{"compound": "Al3Nb", "space_group": "Cmmm, No. 65", "method": "DFT-PBEsol", "lowest optical phonon at the zone centre (negative if imaginary) [cm⁻¹]": 62.53}
{"compound": "α-Li3Sb", "method": "rSCAN", "mean electron mass [m_e]": 0.29}
{"compound": "In2SbBi", "space_group": "P4mm, No. 99", "method": "PBE+D3", "remark": "doubtful", "density of states within about 0.4 eV of the Fermi level [states/eV per atom]": 0.276}
{"compound": "wurtzite MgO", "space_group": "P63mc, No. 186", "lab value": "MgO (periclase, Fm-3m): bulk modulus = 163 GPa (adiabatic)", "method": "DFT-r2SCAN", "bulk modulus [GPa]": 124}
{"compound": "NaMgF3", "space_group": "Pnma", "system": "+2.25% biaxial strain in the (001) plane", "method": "DFT-PBEsol", "calculated band gap [eV]": 6.65}
{"compound": "Sn2AuAg5", "space_group": "Pmm2, No. 25", "system": "lattice fixed to that of Ag5CuSn2", "method": "DFT-r2SCAN", "density of states within about 0.2 eV of the Fermi level [states/eV per atom]": 0.274}
{"compound": "ordered Mg0.75Zn0.25S", "space_group": "P3m1, No. 156", "method": "DFT-r2SCAN", "volume [Å³/atom]": 21.8}
{"compound": "GeBr4", "space_group": "P-43m", "system": "+1.5% biaxial strain in the (001) plane", "method": "r2SCAN+D3(BJ)", "density [g/cm³]": 3.558, "mean distance to the nearest neighbour [Å]": 2.282, "shortest distance from Ge to its first shell of neighbours [Å]": 2.282, "longest distance from Ge to its first shell of neighbours [Å]": 2.282, "strain normal to the (001) plane [%]": -0.469}